DFT results

DFT (LDA) gives Pd2As [#36] (under biaxial strain of +1.5% in the (001) plane) a calculated electronic band gap of 0.00 eV. Measurements on unstrained Pd2As (Fe2P type (C22), P-62m) find a band gap of 0 eV (a metal, no gap).

DFT (LDA) gives a two-dimensional crystal of CdSnO2 a calculated minimum vertical band gap of 2.728 eV.

PBE+D3(BJ) gives ferrous sulfide [#129] (under biaxial strain of +1.6% in the (001) plane) a DOS near EF (about ±0.2 eV) of 0.539 states/eV per atom, a ⟨vF⟩ of 2.950 10⁵ m/s, an energy difference ΔE with respect to the unstrained lattice of 5.263 meV atom⁻¹ and a mean in-plane stress σ∥ (positive = tensile) of 3.621 GPa.

DFT-r2SCAN gives CaV2O6 [C2/m] a calculated electronic band gap of 3.14 eV.